1. YSc4Ru5 (P4/mmm): MACE-MPA-0 (machine-learned potential) lowest optical phonon at the zone centre (negative if imaginary) 42.88 cm⁻¹
2. Pt5SSe8Te (P3m1), biaxially strained by +1.5% in the (0001) plane: r2SCAN+D3(BJ) strain normal to the (0001) plane -3.604 %
3. TaCu2Al (P63/mmc): LAK density of states within about 0.2 eV of the Fermi level 0.241 states/eV per atom
4. Ir8Ni (I4/mmm), external pressure of 15 GPa: DFT-PBEsol density of states within about 0.2 eV of the Fermi level 1.025 states/eV per atom
5. Ti4CuAl (P4/mmm), +1.5% biaxial strain in the (110) plane, other dimensions held: vdW-DF3-opt1 theoretical band gap 0.0 eV
6. elpasolite Cs2KGaF6, uniaxial [001] strain of +2%: DFT-r2SCAN mean electron effective mass 0.48 m_e
7. Cd3Sn3S4Se2 (C2/m): mBEEF (remark: doubtful: it includes the strain energy of another functional's geometry) formation energy -0.4 eV/atom
8. In3IrO (R-3c): OFR2 density of states within about 0.2 eV of the Fermi level 0.264 states/eV per atom
9. NiGaSi2O6 (R3), ordered R3 structure with 46% unlike-atom pairs: DFT-PBEsol volume 9 Å³/atom
10. In2Te3 (I41md): PET-OMat-S (machine-learned potential) formation energy -0.3 eV/atom; vs measured: In2Te3 (cubic, F-43m): formation enthalpy -191.6 kJ/mol (298 K)
11. RbTlHg2Sb2 (P-3m1), on the lattice of CsTlHg2Sb2: MACE-MPA-0+D3(BJ) (machine-learned potential) shear modulus (Hill average) 10.13 GPa, Young's modulus (Hill average) 26.36 GPa, elastic constant C11 52.26 GPa, elastic constant C12 27.61 GPa, elastic constant C13 19.03 GPa, elastic constant C33 16.47 GPa
12. SrIr2SiGe (I4mm): PBEsol+SOC density of states within about 0.2 eV of the Fermi level 0.275 states/eV per atom
13. Cr2TaNbC4 (P2/m): DFT-PBEsol longitudinal speed of sound in a polycrystal 7.677 km/s, transverse speed of sound in a polycrystal 4.501 km/s, elastic Debye temperature 695.7 K
14. YAlSi2 (P-3m1): LDA (VWN) density of states within about 0.2 eV of the Fermi level 0.277 states/eV per atom
15. LuGe3O6H3 (R3m): B3LYP theoretical band gap 3.6 eV
16. SnMg4O5 (I4/mmm): DFT-r2SCAN density 4.378 g/cm³, mean distance to the nearest neighbour 2.072 Å, lattice constant a 3.161 Å, lattice constant c 22.47 Å, mean distance from the Sn site to its 6 nearest neighbours 2.350 Å
17. Ba3GaO4F (I4/mcm): r2SCANh theoretical smallest direct gap 5.640 eV
18. Al4Ru2CoCu (Amm2): DFT-r2SCAN net magnetic moment 0.0 μB/atom
19. Al4NAs3 (Amm2): DFT-PBEsol volume 19 Å³/atom
20. NbAg3 (P4/nmm): r2SCAN+rVV10 reflectance at 589 nm 66.93 %, refractive index at 589 nm 2.063, extinction coefficient at 589 nm 3.946, refractive index at 193 nm 1.045, extinction coefficient at 193 nm 1.788
21. ZnPtO3 (Cmmm): r2SCAN-L (remark: doubtful: it includes the strain energy of another functional's geometry) formation energy -0.9 eV/atom
22. Mg2PtO4 (Cmmm): MACE-MPA-0 (machine-learned potential) volume 12 Å³/atom
23. Ac2OH4 (R-3m): SevenNet-0 (machine-learned potential) elastic constant C11 101.4 GPa, elastic constant C12 119.0 GPa, elastic constant C13 28.14 GPa, elastic constant C33 139.0 GPa, elastic constant C44 13.53 GPa
24. Pb3GeS4 (Pmn21): PET-MAD-S 1.6 (machine-learned potential) lowest optical phonon at the zone centre (negative if imaginary) -115.0 cm⁻¹
25. ZnTe (P63/mmc): rSCAN theoretical band gap 0.0 eV; vs measured: ZnTe (F-43m): band gap 2.3 eV (300 K)
26. NaPdAu3C6N6 (P312), external pressure of 4 GPa: DFT-PBEsol (remark: doubtful: the average over energy may be far from the value at the Fermi level itself, and can even change the other way) density of states within about 0.4 eV of the Fermi level 0.334 states/eV per atom
27. CsRbCd2SbAs (P4mm): HISS (remark: doubtful: it includes the strain energy of another functional's geometry) energy relative to the Imm2 order 5.597 meV/atom
28. TaS2 (tantalum disulfide) (R-3m), external pressure of 0.5 GPa: r2SCAN+D3(BJ) change in volume -1.172 %
29. LuCu2As2 (P-3m1): HSEsol density of states within about 0.2 eV of the Fermi level 0.323 states/eV per atom
30. Li4In2Al2Se3S5 (P1), biaxially strained by -0.5% in the (100) plane: DFT-r2SCAN mean electron effective mass 0.36 m_e
31. Ga3TeSe2 (C2/m): HSE06+D3 volume 27 Å³/atom
32. CoZn3 (I4/mmm): HISS density of states within about 0.2 eV of the Fermi level 0.319 states/eV per atom, mean Fermi velocity 6.677 10⁵ m/s